Calculated properties

gas-phase oxidative addition of CH3OH at Rh(C2H4)(acac) to form RhH(C2H4)(CH3O)(acac) (acac: acetylacetonate) was studied in ωB97X-D3(BJ), where its O–H distance in the product (broken bond) equals 2.65 Å, its residual O···H Mayer bond order in the product after cleavage of that bond equals 0.02, its d(Rh–O) of the new bond in the product equals 1.94 Å, its MBO(Rh–O) for the new bond in the product equals 0.78, its d(Rh–H) of the new bond in the product equals 1.49 Å and its MBO(Rh–H) for the new bond in the product equals 0.94.

Within B3LYP-D4/C-PCM, the third transition state in the aqueous cleavage of the Si-O bond of SiF3-OTi(OH)3 (a cluster model of a silicate of Ti) by acid hydrolysis with H3O⁺ (3 further explicit waters, etchant at 1 mol/L, associative path; at this point: Si-O breaks) is found to have a Si–O distance to the leaving group of 2.435 Å and a magnitude of the imaginary frequency ν‡ of 75 cm-1.

An In atom (bonded to 5 O; to 6 O without the defect; 3.75 Å from the defect) at an O vacancy (charge +2; the missing O was bonded to 3 In; nearest metals In at 2.3 Å, In at 2.3 Å, In at 2.6 Å, In at 3.0 Å and In at 3.5 Å) in In2O3 in the amorphous state was studied in DFT-r2SCAN (remark: not checked against measurements; a learned potential made the glass; includes a lasting rearrangement of the glass; without the cell's charged background, about 0.2 eV higher per unit of positive charge; with the core hole its sign may differ), where its initial-state In 1s core-level shift (CLS) from the mean In binding energy in the defect-free film equals 0.10 eV and its initial-state ΔBE(In 1s) vs. the same atom without the defect equals 0.08 eV.

Within DFT-HSE06, Cr on Ge's site in diamond-cubic Ge [Fd-3m] (at the measured lattice, charge 0, spin 1, about Td symmetry, nucleus: Ge with 4 Ge at 2.44 to 2.45 Å, 4.01 Å from the atom with the most spin, mean of 12 alike) (remark: may be spin-contaminated; the isotropic part lacks core polarization) is found to have a ⁷³Ge A-tensor principal component with the smallest absolute value of -1.53 MHz, a principal HFCC A(⁷³Ge), intermediate in magnitude of -2.88 MHz and a ⁷³Ge A-tensor eigenvalue of largest magnitude of -3.05 MHz.

The Cd_Ga–Cd_Ga center in hexagonal gallium nitride (charge +1, spin 3/2, about C1 symmetry, nucleus: Ga with 4 N at 1.94 Å, 5.18 Å from the atom with the most spin) was studied in PBEsol on HSE06 geometries, where its nuclear quadrupole coupling constant (NQCC) of gallium-69 equals 5.67 MHz and its site spin magnetisation (Voronoi-cell integration) equals 0.001 electrons.

Within DFT-r2SCAN, an O atom (bonded to 2 In, 1 Ga and 1 Zn at 1.87 to 2.39 Å) in amorphous In-Ga-Zn oxide (In:Ga:Zn = 2:1:3) (defect-free, quenched sample 3) (remark: such values missed their lab check; a learned potential made the glass) is found to have a ¹⁷O quadrupolar coupling constant C_Q of 2.84 MHz and an EFG tensor asymmetry of 0.59.

the reaction AlCpI2* → AlI2* + (Cp)* on Al/Cu-terminated η2-CuAl(001) (axes b < c < a) was studied in r2SCAN+rVV10//rev-vdW-DF2 (remark: this method puts whole depositions too far uphill; an adsorbate's ring lies on the surface, and has nearly left its metal), where its energy of reaction with all species adsorbed separately equals 0.19 eV.

A Mo atom (bonded to 6 C) of intact adsorbed Mo(CO)6 on hydroxylated wurtzite ZnO(0001) (5.6 bridging OH/nm²) (surface coverage 0.92 nm⁻²) was studied in HSE06 ΔSCF on r2SCAN+rVV10 geometries (remark: its lab check passed, but had no case like this; the slab has an unscreened polarization field; the slab's own field lowers the top's lines by roughly 0.2 eV against the substrate's; its calibration, in a metal, may not carry over; a bond of the surface opens; less sure for a transition metal in a compound), where its Mo 3d5/2 core ionization energy (relative to the vacuum level of the surface with no adsorbate, calibrated using one experimental peak) equals 231.08 eV.

A surface Al atom (bonded to 9 Al, and to O of the adsorbate; 0.3 Å above the adsorbate-free surface's top heavy atom) beside intact adsorbed iPrOH on clean Al(111) surface (surface coverage 0.91 nm⁻²) was studied in r2SCAN on r2SCAN+rVV10 geometries, where its ground-state Bader charge of Al equals 0.56 e and its atoms-in-molecules (AIM) charge on Al with the core vacancy present and its charge counted equals -0.69 e.

The P_S defect in cubic zinc sulphide (C1-symmetric defect with net charge +3) was studied in RPBE at r2SCAN's lattice (remark: the defect has a further local mode, which wasn't calculated; the cell may be too small), where its average P–S bond length (2 bonds of the defect P, 64-site supercell, single k-point) equals 2.194 Å.

Within r2SCAN+rVV10, polar orthorhombic (Pca21) ZrO2 with Sc on 3.12% of the cation sites and V on 3.12% of the cation sites (stress-free, one quasi-random Zr30ScVO64 cell, uniform polarization reversal with oxygen crossing the cation planes, through Pbcm) is found to have a VTS per cation of 32.85 Å3 and a calculated bandgap energy (at the transition state) of 2.09 eV.

gaseous SnH2(py) (name: dihydrido(pyridine)tin) was studied in binary-encounter-Bethe (BEB) theory on G0W0 levels//ωB97X-D3(BJ) (remark: not checked against measurements), where its total ionisation cross section σ_ion for 50 eV electrons equals 18.5 Å², its total ionisation cross section σ_ion for 70 eV electrons equals 18.8 Å², its total ionisation cross section σ_ion for 100 eV electrons equals 17.8 Å², its total ionisation cross section σ_ion for 200 eV electrons equals 13.6 Å², its total ionisation cross section σ_ion for 500 eV electrons equals 7.80 Å² and its total ionisation cross section σ_ion for 1000 eV electrons equals 4.69 Å².